Simulation summary

amorphous In-Zn oxide (In:Zn = 1:2), O atom (bonded to 2 In and 2 Zn; to 2 In and 3 Zn without the defect; 2.59 Å from the defect) at an O vacancy (charge +2; the missing O was bonded to 1 In and 3 Zn; nearest metals Zn at 2.1 Å, Zn at 2.3 Å, In at 2.6 Å, Zn at 2.9 Å and Zn at 2.9 Å) | DFT-r2SCAN (remark: such values missed their lab check; a learned potential made the glass) | quadrupole coupling C_Q of ¹⁷O -3.00 MHz | field-gradient asymmetry η 0.39